Simulation summary

PdSiSb in P21/c was studied in r2SCAN meta-GGA, where its elastic modulus c<sub>44</sub> equals 82.8 GPa, its elastic modulus c<sub>55</sub> equals 85.4 GPa, its elastic modulus c<sub>66</sub> equals 29.8 GPa, its elastic modulus c<sub>15</sub> equals 6.0 GPa, its elastic modulus c<sub>25</sub> equals -0.9 GPa and its elastic modulus c<sub>35</sub> equals -5.6 GPa.
Within r2SCAN meta-GGA, intermetallic Ti<sub>3</sub>Mn in P4/mmm, No. 123 is found to have a CIELAB lightness L* of 78, an a* of -1, a color parameter b* of -2 and a chroma (C*<sub>ab</sub>) of 3.
CaFeP<sub>2</sub>O<sub>7</sub> in P-1, No. 2 was studied in r²SCAN+U, where its ΔE<sub>f</sub> equals -2.65 eV per atom.
CsLiTiSe<sub>3</sub> (cesium lithium titanium selenide) in Cmcm, No. 63 was studied in r²SCAN+rVV10, where its energy above hull (E<sub>hull</sub>) equals 26 meV per atom, its atomization energy per atom equals 4.00 eV per atom and its calculated density equals 4.37 g/cm3.